MgHfN2 (P3m1) by DFT-PBEsol (remark: doubtful) => electron effective mass 0.75 m_e